First-principles data

Q: What does RPBE give for interstitial C at the asymmetric 61.9° grain boundary (1 -5 5)/(-7 -1 1) (Σ17) in bcc Mo (site ranked 54 of 64 from the most stable by a learned potential, 0.71 solute atoms per nm²) (remark: not checked against measurements)?
A: The segregation energy, E_seg = E(segregated) − E(most stable site in bulk Mo) is -0.04 eV.